Calculated properties

Formula; Case; Functional; Remark; Result
gas-phase dissociative electron attachment e⁻ + GeHMe → GeMe + H⁻; -; ωB97M-V//ωB97X-D3(BJ); not checked against measurements; reaction threshold energy from thermochemistry at 0 K 2.12 eV
clean Si(001)-(2×1) apart from the reaction site; "reaction SiHCl* → SiH* + Cl* (decomposition of an adsorbed fragment; the group's Cl moves to a surface Si atom that is two bonds from its site) bridging the two atoms of one dimer (Si and Si), 2.36 nm² simulation cell"; HSE06-D3(BJ)//r²SCAN+rVV10; r2SCAN+rVV10 missed its lab check on barriers; "energy barrier 0.82 eV; reverse barrier 0.70 eV"
(101)-oriented α-cristobalite SiO2 with surface concentrations of 2.4 × 10¹⁴ OSi(CH3)3/cm² and 2.4 × 10¹⁴ OH/cm²; "Br atom (bonded to Hf; accepting an H bond from O; one of 4 alike) of intact adsorbed HfBr4, coverage 0.61 × 10¹⁴ cm⁻²"; PBEsol ΔSCF on r²SCAN+rVV10 geometries; "not checked against measurements; one of several forms of this termination"; Br 3d5/2 XPS chemical shift referenced to the Br atom bonded to Hf in the free HfBr4 molecule -1.88 eV
CHCHCHCC* → CHCHCC* + CH* on Cu(111); -; rev-vdW-DF2; this method missed its lab check; activation barrier relative to the adsorbed reactant 1.69 eV
tetragonal (P42/nmc) HfO2 with Er on 12.5% of the cation sites and compensating vacancies on 3.12% of the O sites; stress-free, one quasi-random Hf28Er4O62 cell; DFT-HSE06; "not checked against measurements; the tetragonal cell is distorted, and is tetragonal only on average; 4f levels left out"; calculated E_gap (counting any defect levels) 6.02 eV
bare (100) face of TiN; "reaction Ru(tmm)(CO)3 → Ru(tmm)(CO)2* + CO* (Ru(tmm)(CO)3 = tricarbonyl(trimethylenemethane)ruthenium) at a full inhibitor layer of 1-hexyne (bound by BuCCH → C6H9* + ½ H2; 5.6 per nm²), 1.78 nm² periodic slab model"; rev-vdW-DF2//r²SCAN+rVV10; "not checked against measurements; a higher saddle may lie on the way; a spectator ligand has slipped on or left its metal; an unconfirmed saddle; its electronic state is in doubt; the inhibitors move aside, over an unknown barrier"; activation barrier relative to the adsorbed state 2.91 eV
ZnO (wurtzite), Li content 8.33% and B content 8.33% of cation sites; zero external stress, random alloy modelled by one Zn40Li4B4O48 SQS; r²SCAN+rVV10; not checked against measurements; "lattice parameter a 3.190 Å; cell parameter c 5.088 Å"
HNMe2 adsorbed on a free monolayer of WS2; coverage 0.72 per nm², intact; r²SCAN+rVV10; not checked against measurements; adsorption energy E_ads (negative = exothermic) -0.38 eV
Cu interstitial defect in hydrogenated amorphous silicon nitride with excess Si (SiN:H, 13 at.% H); defect charge 0, ensemble average over cells; DD-PBE0 on r²SCAN geometries; "not checked against measurements; the glass is a bond-switching model; the guest binds to a flaw of the glass in some cells"; energy barrier to migrate 10 Å from the most stable site 1.23 eV
amorphous phase of In-Ga-Zn-O with 1:4:1 cation stoichiometry; In atom (bonded to 5 O at 2.03 to 2.27 Å) (the higher in coupling of 2 such), defect-free quenched configuration #2; DFT-r2SCAN; "such values missed their lab check, which had only other elements; a learned potential made the glass"; "¹¹⁵In quadrupolar coupling constant C_Q -266 MHz; η (EFG) 0.48"
first transition state in the aqueous cleavage of the Ge-H bond of GeH(GeH3)2-H (a cluster model of germanium) by OH⁻; "2 further explicit waters, etchant at 1 mol/L, associative path; at this point: Ge-O forms"; B3LYP-D4/C-PCM; -; "Ge(central)–H(leaving) bond length 1.543 Å; imag. freq. (abs. value) 62 cm-1; length of the forming Ge–O bond 2.000 Å; angle of the bond being formed to the leaving-group bond 94 degrees"
hydrogenated amorphous SiCN with 39 atomic percent hydrogen (simulated as Si36N22C28H54); reaction Si-H + CH3OH → Si-OCH3 + H2 of one molecule with one Si-H bond, at one 1.5 Å bond picked for a low transition state, with the attacked Si bonded to 2 H, 1 N and 1 C, and the leaving H to 1 Si, in the product; r²SCAN+rVV10; the glass is a bond-switching model; r(Si_attacked–O_molecule) 1.66 Å